With r²SCAN+rVV10, we obtain for RbKHfS3 in C2/c an energy above hull (E_hull) of 34 meV/atom, a cohesion energy of 4.65 eV/atom, a mass density of 3.74 g/cm³ and a formation energy per atom including spin-orbit coupling of -1.700 eV/atom.
Calculations on Th2H2TeS2 in R-3m with HSE yield a computed minimum direct band gap of 3.47 eV, a computed fundamental gap including spin–orbit effects of 3.15 eV and a computed min. direct gap (incl. SOC) of 3.15 eV.
Calculations on Y6ON5 in C2/m with r²SCAN yield an elastic constant C44 of 126 GPa, an elastic constant C55 of 125 GPa, an elastic constant C66 of 124 GPa, an elastic constant C15 of -2.6 GPa, an elastic constant C25 of 3.1 GPa and an elastic constant C35 of 0.4 GPa.
Calculations on C16H14Cl2N2O2 in P-1 with HSE yield a computed band gap of 2.64 eV.
Calculations on Rb2Bi2US6 in C2/m with r²SCAN+rVV10 shifted to the HSE06 gap yield a refractive index n for 589 nm light polarised normal to (001) of 2.24, an index of refraction for b-polarized light (589 nm) of 2.52 and a refractive index n_a at 589 nm of 2.54.
Calculations on CsMgVCl6 in C2 with r²SCAN+U+rVV10 yield a formation energy from the elements of -1.91 eV/atom.
Calculations on FeTaNb2Se10 in Pm with HSE yield a computed band gap of 0.00 eV.
With r²SCAN, we obtain for HfAgZn2 in Cmcm a real part of the dielectric function at 633 nm of -0.28 and an imaginary permittivity ε″ at 633 nm of 18.